At the r2SCAN on HSE06 geometries level, F on O's site next to a vacancy of In in bixbyite In2O3 (space group Ia-3) (charge -1, spin 1/2, on the In site with 6 O at a mean 2.19 Å, about C1 symmetry, nucleus: In with 6 O at 2.05 to 2.28 Å, 2.28 Å from the atom with the most spin) (remark: this charge is never the stable one; the sign means little, as η is near 1) shows a C_Q(¹¹⁵In) of -186 MHz.
At the HSE level, the Mg(Zn)–V(Zn) complex in IGZO (InGaZnO4) (space group P2/m) (Ga and Zn ordered in rows, charge -1, spin 1/2, about C1 symmetry, nucleus: In with 6 O at 2.09 to 2.24 Å, 4.73 Å from the atom with the most spin) (remark: this charge is never the stable one) shows a C_Q(¹¹⁵In) of -204 MHz, a η_Q of 0.76, a ∫(ρ↑ − ρ↓) dV over the atom's Voronoi cell of 0.000 electrons and a s-orbital spin population in the atom's PAW sphere of -0.001 electrons.